Simulation summary

Compound  Symmetry  Case  Theory  Remark  Result  observed
CuBeAl₂GeAs₃S₂  C222  -  r²SCAN  -  computed band gap 1.05 eV  -
Na₃ErI₆  C2  -  r2SCAN+rVV10  4f moments left out  net magnetic moment 0.00 μB per atom  -
K₃Ba₂La₃Pt₄Zn₄C₁₂  P3̄m1  -  r2SCAN+rVV10  -  density 5.78 g/cm³; energy above competing phases 23 meV/atom  -
Ba2CeYTi2N6  Cc  -  r²SCAN  -  formation energy -1.57 eV per atom  -
SmRh₄B₄  P4₂/nmc  -  r²SCAN  -  density 9.48 g/cm³; energy above competing phases 33 meV/atom; states at Fermi level 0.50 per eV per atom  -
La₄PdCu₂Si₃HCl  R3m  -  PBEsol  -  formation energy -0.92 eV per atom  -
Ti₂Os₄SnGe  P4/mmm  -  r²SCAN  -  density 14.68 g/cm³; energy above competing phases 63 meV/atom; cohesive energy 6.48 eV/atom  -
magnesium aluminium oxide  P3m1  -  r²SCAN  -  formation energy -3.23 eV per atom  MgAl2O4 (spinel, Fd-3m): formation enthalpy = -2300.3 kJ/mol (298 K, internally consistent dataset, optimised value)
Sr₂Pb₂Ti₃O₁₀  Fmm2  -  r²SCAN  -  net magnetic moment 0.00 μB per atom  -
bismuth oxyselenide  I4/mmm  -  r²SCAN  -  bulk modulus 87 GPa  -
Ba₃UO₆  R3̄  (123̄2) surface  r2SCAN+rVV10  -  surface energy 0.90 J/m²  -
NaY14Ga3S12  Cm  (010) surface  r²SCAN  -  work function 2.89 eV  -